Simulation summary

| Formula | Space group | Case | Method | Remark | Defect formation enthalpy ΔH$_f$ [eV] |
|---|---|---|---|---|---|
| S6 Se4 Sn5 | P3m1 | V$_{S}^{0}$ defect (site 5 of 6), 45-atom supercell, referenced to the pure elements | PBEsol+D3 | doubtful: it includes the strain energy of another functional's geometry | 1.77 |
| Bi2Te2S | P-1 | neutral S vacancy, 30-atom cell, from the pure elements | BEEF-vdW | doubtful: it includes the strain energy of another functional's geometry | 1.12 |
| Fe1 Hf3 Pt12 | P4/mmm | V$_{Hf}^{0}$ defect (site 2 of 2), 32-atom supercell, referenced to the pure elements | DFT-r2SCAN | - | 5.27 |
| Nb3 O10 Sr4 | I4/mmm | V$_{Sr}^{0}$ defect (12-fold site), 34-atom supercell, referenced to the pure elements | DFT-HSE06 | doubtful: it includes the strain energy of another functional's geometry | 1.68 |
| Cu1 Sb2 Sn1 | I$\bar{4}$2d | V$_{Sb}^{0}$ defect, 32-atom supercell, referenced to the pure elements | DFT-HSE06 | doubtful: it includes the strain energy of another functional's geometry | 1.72 |
| Al4 Ru5 Ti1 | P4/mmm | V$_{Al}^{0}$ defect (site 2 of 2), 40-atom supercell, referenced to the pure elements | r2SCAN+SOC | doubtful: it includes the strain energy of another functional's geometry | 4.74 |
| O3 Si1 Zn1 | R32 | V$_{O}^{0}$ defect (2-fold site), 40-atom supercell, referenced to the pure elements | DFT-r2SCAN | - | 6.49 |
| Lu2 Te3 | R$\bar{3}$ | V$_{Te}^{0}$ defect, 30-site supercell, μ_Te at the Te-rich limit | PET-OMat-S (machine-learned potential) | - | 3.61 |
| Au1 Mg2 Pd9 | P4/mmm | Au$_{Mg}^{0}$ defect, 24-atom supercell, referenced to the pure elements | MS0 | doubtful: it includes the strain energy of another functional's geometry | 1.63 |
| Cr5 Mo4 | I4/mmm | V$_{Cr}^{0}$ defect (8-fold site), 27-site supercell, μ_Mo at the Mo-rich limit | DFT-r2SCAN | - | 3.25 |
| 4H-BaCrO$_3$ | - | V$_{Ba}^{0}$ defect (site 1 of 2), 40-atom supercell, referenced to the pure elements | DFT-HSE06 | not the ground state; doubtful: it includes the strain energy of another functional's geometry | 8.71 |
| YPd6Cu6 | C2/m | neutral B interstitial, 26-atom cell, from the pure elements | DFT-r2SCAN | - | 0.53 |
| Br4 K1 Pd1 Rb1 | Pmmm | V$_{Pd}^{0}$ defect, 28-atom supercell, referenced to the pure elements | DFT-HSE06 | doubtful: it includes the strain energy of another functional's geometry | 3.38 |
| Fe1 Ni12 Pt3 | I4/mmm | V$_{Pt}^{0}$ defect (site 2 of 2), 32-atom supercell, referenced to the pure elements | DFT-PBEsol | - | 1.98 |
| Cl4 Cu1 In1 | I$\bar{4}$ | In$_{Cu}^{0}$ defect, 30-atom supercell, referenced to the pure elements | AM05 | doubtful: it includes the strain energy of another functional's geometry | -0.03 |
| La3 N3 O4 Si2 | I$\bar{4}$m2 | N$_{i}^{0}$ defect, 60-atom supercell, referenced to the pure elements | DFT-HSE06 | doubtful: it includes the strain energy of another functional's geometry | 2.30 |